DFT results

hexagonal Na3Sb [P63/mmc], Zn substituting for Na (11-fold site), 1 in 18 / PET-OMat-S+D3(BJ) (machine-learned potential) / substitution energy E_sub: 1.2 eV
ScBi2FeO6 [#146], Sn_Fe defect, 1 out of 4 / DFT-PBEsol (remark: not the ground state; doubtful) / substitution energy E_sub: -1.0 eV
CoAgAl4 [#166], Zn_Co defect, 1 out of 4 / DFT (LDA) (remark: doubtful: it includes the strain energy of another functional's geometry) / substitution energy E_sub: 1.0 eV
2H-Si0.5Ge0.5, Al_Si defect, 1 out of 18 / PET-OMat-S (machine-learned potential) / substitution energy E_sub: 0.2 eV
ordered CuGa0.5Al0.5S2 [#82], Hg_Al defect, 1 out of 4 / PBE+D3(BJ) (remark: doubtful: it includes the strain energy of another functional's geometry) / substitution energy E_sub: 3.0 eV
Ag5PS4Cl2 [#38], As_S defect (4-fold site), 1 out of 12 / DFT-PBEsol / substitution energy E_sub: 1.5 eV
ordered In0.75Ga0.25Se0.75S0.25 [#156], I_Se defect (site 1 of 3), 1 out of 12 / r²SCAN+D3(BJ) (remark: doubtful: it includes the strain energy of another functional's geometry) / substitution energy E_sub: 1.3 eV
Ga5AlN6 [#156], Ge_Ga defect (site 5 of 5), 1 out of 20 / SevenNet-0 (machine-learned potential) / substitution energy E_sub: 1.1 eV